- cubic SrF₂, +1% (001) biaxial strain: PBE+D3(BJ) hole mass (harmonic mean over directions) 2.255 m_e, energy relative to the unstrained cell 0.942 meV/atom, mean in-plane stress, positive in tension 1.279 GPa
- Ba₂CaTeO₆ in Fm-3m, at p = 12 GPa: DFT (PBE) (remark: doubtful) hole mass (harmonic mean over directions) 1.467 m_e